Simulation summary

## RaTi(BO3)2 (space group R-3m)
r2SCAN shifted to the HSE06 gap results
static refractive index n(0): 1.90
clamped-ion dielectric permittivity ε(∞): 3.61
index of refraction at 589 nm: 1.94
static electronic birefringence: 0.123
birefringence Δn at 589 nm: 0.137
ν$_{d}$: 28

## CuRhF$_{6}$ (space group P$\bar{3}$1c)
r2SCAN shifted to the HSE06 gap results
static refractive index n(0): 3.51
clamped-ion dielectric permittivity ε(∞): 12.3
index of refraction at 589 nm: 0.61
static electronic birefringence: 0.609
birefringence Δn at 589 nm: 0.480
direct absorption onset at α = 1 μm⁻¹: 1.12 eV